First-principles data

crystal	space group	case	theory	remark	result
rutile TiO2 with 4 V for Ti and 1 Ti vacancy in 12 formula units	-	lowest arrangement found, stress-free, space group P1, the ideal rutile cell's axes a ≤ b, single domain at 0 K and fixed strain	PBEsol	the same calculation in r2SCAN+rVV10 missed its lab check; the cell is polar, so this may be a frozen ferroelectric's response; undoped rutile TiO2 comes out much too soft	average total (electronic + ionic) dielectric constant 107; static εr (E ∥ a) 83.2; b-axis static k value 97.7; static permittivity εc 140
non-polar orthorhombic (Pbcn) HfO2 with N on 1.56% of the anion sites and F on 1.56% of the anion sites	-	stress-free, Hf32O62NF cell	r2SCAN	not checked against measurements	shortest lattice parameter of the pseudocubic cell 4.910 Å; bpc (apc ≤ bpc ≤ cpc) 5.226 Å; longest cell edge in the pseudocubic setting 5.740 Å
a-SiO2 (4.1 OH/nm²)	-	band of the rock of CH3 bonded to C (mixed with the N-C stretch of CH2 bonded to C and N; C-C stretch of CH3 bonded to C; the 3rd highest in wavenumber of 4 such; one mode per cell) at the reacting site after the step O-H* + Hf(NEtMe)4 → O-Hf(NEtMe)3* + HNEtMe, supercell cross-section 1.5 nm²	r2SCAN+rVV10	not checked against measurements; one small patch, and a learned potential made the glass; the product may have lower forms	infrared intensity I⊥ (per cell, field perpendicular to the surface plane) 3.8 km/mol
cubic boron phosphide	-	interstitial titanium atom (Ti_{i}), 1 × 10^20 defects per cm^3, each with charge +1 and 3 unpaired electrons, no phonon scattering by free carriers	HSE06 (partly with r2SCAN force constants) + T-matrix and Boltzmann transport	the same calculation in r2SCAN missed its lab check on dopants that give free carriers; leaves out scattering by the defect's spin or reorientation	κ_lat(200 K) 323 W/(m·K); κ_lat(400 K) 152 W/(m·K); κ_lat(600 K) 110 W/(m·K)
fluorinated monoclinic ZrO2(-111), with 18.0 F per nm²	-	reaction Zr* + 4 F* + H2O(g) → Zr vacancy + ZrF3(OH)(g) + HF(g) at a top Zr atom (originally bonded to 6 F; already out on the surface, 6.4 Å from its lattice site), in a rebuilt form of the surface, 1.33 nm² cell	HSE06-D3(BJ)//r2SCAN+rVV10	r2SCAN+rVV10 missed its lab check on which materials etch; the surface has many rebuilt forms, and lower ones may exist; the surface is metastable, as it has a lower form	ΔE_overall per atom removed 2.94 eV
wurtzite AlN	P63mc	Li on Al's site next to O on N's site, charge +1, spin 1, about Cs symmetry, nucleus: Al with 4 N at 1.87 to 1.92 Å, 1.92 Å from the atom with the most spin, mean of 2 alike	DD-PBE0 on HSE06 geometries	-	quadrupole coupling constant CQ(²⁷Al) 6.25 MHz; site spin magnetisation (Voronoi-cell integration) 0.002 electrons
parallel-stacked heterobilayer of MgCl2 on GaS sliding from the AbbA BcA to the AbbA CaB configuration	-	atomic planes listed from the bottom, A/B/C for anions, layers strained to share one in-plane unit cell	rev-vdW-DF2	not checked against measurements; this method probably binds layers somewhat too strongly	interlayer binding energy (in AbbA CaB stacking) 13.59 meV/Å²; barrier to interlayer sliding from the AbbA CaB stacking order 10.55 meV per unit cell; sliding barrier per area (out of AbbA CaB stacking) 0.934 meV/Å²; ΔE_slide from AbbA BcA stacking 10.32 meV per unit cell
Zr2Al2O7 with an amorphous structure	-	reaction Al-O + H2 → Al-H + H-O of one molecule with one Al-O bond, single representative site, bond length 2.08 Å, nearest neighbors 5 O for the attacked Al and 2 Al and 2 Zr for the leaving O, whose other bonds lie at 91°, 94° and 109° to the breaking bond	transition-state theory on r2SCAN+rVV10	not checked against measurements; a learned potential made the glass; other bonds change too; the search is unsure in glasses with a metal; a higher saddle may lie on the way; no tunnelling or back reaction	common logarithm of the rate constant in s⁻¹ at T = 400 °C, given a molecule neighboring the bond 5.3; log10 of the number of reactions per bond per second at 400 °C when equilibrated with the gas at 1 bar -9.4; common logarithm of the rate constant in s⁻¹ at T = 900 °C, given a molecule neighboring the bond 8.4; log10 of the number of reactions per bond per second at 900 °C when equilibrated with the gas at 1 bar -2.7
hydroxylated (-111) surface of monoclinic HfO2, with 2.3 terminal and 2.3 bridging OH per nm², after 3.1 OH per nm² have been exchanged for Cl	-	one impact of a neutral 25 eV Ar atom, normal incidence (θ = 0°), target point 0.1 Å from the highest Hf atom, passing 1.87 Å from O at top level and 0.10 Å from Hf 1.0 Å beneath the top, slab held at 0 K, depth below the uppermost host atom (negative values above it)	r2SCAN molecular dynamics	one trajectory, not a mean	projectile depth after 1.2 fs -3.67 Å; projectile depth after 7.1 fs -3.02 Å; projectile depth after 13 fs -2.37 Å; projectile depth after 18.9 fs -1.73 Å; projectile depth after 25 fs -1.10 Å; projectile depth after 32.8 fs -0.55 Å
Si2H6* → SiH3SiH2* + H* on F-precovered, Si-terminated NbSi2(10-12) (16.3 F/nm²)	-	cell cross-section 1.53 nm^2	r2SCAN+rVV10//rev-vdW-DF2	the same calculation in rev-vdW-DF2 missed its lab check on clean surfaces' barriers; the layer has a lower arrangement that the search missed; the surface itself rearranges; the layer rearranges into a higher form than its reference, and a lower one may exist; may include a further rebuilding of the surface	energy of the activated complex relative to the reactant in the gas phase 1.35 eV
triniobium aluminide	Pm-3n	freestanding 0.46-nm-diameter nanowire oriented along the [110] direction, 7 atoms/cell, cell formula Al2Nb5	r2SCAN	magnetic here, unlike the bulk, perhaps spuriously	maximum atomic magnetic moment 1.81 Bohr magnetons; lowest signed atom-resolved magnetic moment (positive along the largest moment) -0.23 Bohr magnetons; signed sum of atomic magnetic moments in the 7-atom cell 2.11 Bohr magnetons
MgZnO2	Pmc21	Br on O's site, an ordered alloy, on the 2a site with 2 Mg + 2 Zn neighbours at a mean 1.98 Å	HSE06 + a hydrogenic model with r2SCAN's band mass	the host's gap may be too narrow; this method missed its lab check	(+1/0) CTL above the VBM 3.78 eV; (+1/0) CTL below the CBM 0.08 eV